crystal  symmetry  method  remark  energy of mixing from Ca2Cu2Ga and Ca2Au2Ga in the Immm structure [meV/atom]
GaAuCuCa<sub>2</sub>  Cm  LDA  doubtful: it includes the strain energy of another functional's geometry  -21.40